RuCl3 on the Al-terminated (100) surface of RuAl by optB88-vdW//rev-vdW-DF2 (remark: the same calculation in rev-vdW-DF2 missed its lab check on binding energies; a bond is so stretched that an adsorbate may be little more than its pieces; some starts fell apart, so it may be short-lived) => Gibbs free energy change on adsorption (harmonic) at 200 °C and 10 Pa -4.56 eV, Gibbs free energy change on adsorption (harmonic) at 300 °C and 10 Pa -4.27 eV, Gibbs free energy change on adsorption (harmonic) at 400 °C and 10 Pa -3.99 eV